DD-PBE0 on HSE06 geometries run on monoclinic HfO2, niobium-hydrogen pair (Nb(Hf)–H(i)), charge -1, spin 1/2, about C1 symmetry, nucleus: Hf with 7 O at 2.07 to 2.26 Å, 3.5 Å from the atom with the most spin finished: local spin population from Voronoi analysis = 0.003 electrons
HSE06 run on 4H-SiC, complex formed by substitutional vanadium on the silicon site and a hydrogen interstitial, 4H polytype, charge 0, spin 1, on the quasi-cubic site of Si, about Cs symmetry, nucleus: Si with 4 C at 1.84 to 1.89 Å, 3.12 Å from the atom with the most spin, mean of 2 alike finished: local spin population from Voronoi analysis = 0.005 electrons, s-orbital spin population in the atom's PAW sphere = 0.001 electrons, net p-electron spin within the atom's projector augmented-wave sphere = 0.002 electrons